WTi3Si4 (Pmm2); TPSS; density of states N(E) averaged over approximately EF ± 0.2 eV: 0.495 states/eV per atom
La2Sb (I4/mmm), +0.8% biaxial strain parallel to (001); GGA-PBE; density of states N(E) averaged over approximately EF ± 0.2 eV: 1.327 states/eV per atom; total energy per atom referenced to zero strain: 1.243 meV/atom; mean biaxial stress (tension positive): 0.730 GPa
AuScSTe (R3m); revTPSS (remark: doubtful); density of states N(E) averaged over approximately EF ± 0.2 eV: 0.043 states/eV per atom
ZrMo2IrSi4 (Pm); r²SCAN; density of states N(E) averaged over approximately EF ± 0.2 eV: 0.496 states/eV per atom; spin polarization ratio near the Fermi energy: -12.15 %; max. atomic spin moment ms: 0.562 μ_B